Calculations on AuIn₄ [Ccce] with PET-OMat-S (machine-learned potential) yield an enthalpy of formation of -0.13 eV per atom.
Calculations on VNbO4 [P-421m] with GGA-PBEsol yield an enthalpy of formation of -2.60 eV per atom.